Simulation summary

compound & symmetry & functional & reflectance (450 nm) [%] & reflectance (550 nm) [%] & reflectance (633 nm) [%] & reflectance (650 nm) [%] \\
\hline
hexagonal HfZrBiAs & P$\bar{6}$m2, No. 187 & r²SCAN & 50 & 44 & 45 & 44 \\
rhombohedral La$_{3}$Pd$_{8}$Zn & R3m, No. 160 & r²SCAN & 50 & 50 & 50 & 51 \\
tetragonal TaVIr$_{2}$ & P4/mmm, No. 123 & r²SCAN & 56 & 51 & 51 & 51 \\
tetragonal ordered Ga$_{0.2}$Al$_{0.8}$ & I4/mmm, No. 139 & r²SCAN & 92 & 90 & 89 & 88 \\
Mg2InGa6 & Immm & r²SCAN & 73 & 70 & 70 & 70 \\
monoclinic Sc$_{5}$ZrAs$_{6}$ & C2/m, No. 12 & r²SCAN & 41 & 43 & 41 & 41 \\
tetragonal SrNiPdSn$_{2}$ & I$\bar{4}$m2, No. 119 & r²SCAN & 46 & 47 & 41 & 40 \\
orthorhombic Sc$_{2}$PdPt$_{2}$Zn & Ibam, No. 72 & r²SCAN & 52 & 59 & 60 & 59 \\
cubic EuAmZrTiO$_{6}$ & F$\bar{4}$3m, No. 216 & r2SCAN+U & 19 & 16 & 12 & 12 \\
monoclinic Sr$_{2}$Pt$_{2}$Bi & C2/c, No. 15 & r2SCAN+rVV10 & 42 & 46 & 46 & 44 \\
Y2Mg3Ru2 & C2/m & r²SCAN & 58 & 55 & 58 & 58 \\
BaCu2Zn9 & I41/amd & r²SCAN & 69 & 70 & 69 & 68 \\
hexagonal UAl$_{3}$C$_{3}$ & P6$_{3}$/mmc, No. 194 & r²SCAN & 33 & 38 & 34 & 33 \\
PuCm2O6 & P-3m1 & r2SCAN+U & 17 & 21 & 24 & 25 \\
tetragonal ScZr$_{2}$Pd$_{3}$ & P4/mmm, No. 123 & r²SCAN & 28 & 54 & 70 & 71 \\
Y2IrPd3Ge4 & P4mm & r²SCAN & 37 & 45 & 59 & 60 \\
SrCuIn5 & P4/mmm & r²SCAN & 73 & 78 & 78 & 78 \\
tetragonal Hf$_{4}$CuSi & P4/mcc, No. 124 & r²SCAN & 47 & 54 & 54 & 54 \\
monoclinic Ca$_{2}$Pt$_{3}$Ge$_{2}$ & C2/m, No. 12 & r²SCAN & 43 & 44 & 52 & 53 \\
ScGe & Immm & r²SCAN & 46 & 49 & 51 & 50 \\
tetragonal Ba$_{2}$Sc$_{2}$Si$_{2}$O & I4/mmm, No. 139 & r2SCAN+rVV10 & 35 & 41 & 37 & 38 \\
monoclinic Nb$_{6}$O & C2/m, No. 12 & r²SCAN & 54 & 56 & 60 & 60 \\
tetragonal CaCu$_{2}$Ge$_{2}$ & P4/nmm, No. 129 & r²SCAN & 30 & 57 & 71 & 72 \\
tetragonal Y$_{3}$Mo$_{2}$N$_{6}$ & I4/mmm, No. 139 & r²SCAN & 35 & 24 & 19 & 19 \\
tetragonal Au$_{7}$ZnAl$_{2}$ & I4/mmm, No. 139 & r²SCAN & 72 & 82 & 86 & 87 \\
orthorhombic Ta$_{2}$MoSi$_{6}$ & C222, No. 21 & r²SCAN & 53 & 50 & 51 & 51 \\
monoclinic Sc$_{6}$GeTe$_{2}$Se$_{3}$ & C2/m, No. 12 & r²SCAN & 31 & 30 & 31 & 30 \\
tetragonal Sc$_{2}$Ir$_{4}$GaSi$_{3}$ & P$\bar{4}$m2, No. 115 & r²SCAN & 48 & 46 & 52 & 54 \\
tetragonal La$_{3}$MgAg$_{2}$ & P4/mmm, No. 123 & r²SCAN & 47 & 54 & 56 & 57 \\
hexagonal Tb$_{3}$CuAl$_{3}$Ge$_{2}$ & P$\bar{6}$2m, No. 189 & r²SCAN & 56 & 51 & 56 & 56 \\
monoclinic AgAuSn$_{2}$Te$_{4}$ & P2/m, No. 10 & r2SCAN+rVV10 & 65 & 56 & 52 & 52 \\
tetragonal Nb$_{5}$Rh$_{4}$Cu & P4/mmm, No. 123 & r²SCAN & 58 & 63 & 61 & 60 \\